First-principles data

At the DFT-PBEsol level, Al2Sc2GeO8 (#12) (remark: doubtful: the cell and its end members may not have kept one structure) shows an energy relative to the composition-weighted average of Al4GeO8 and Sc4GeO8 in their C2/m forms of 55.98 meV atom⁻¹.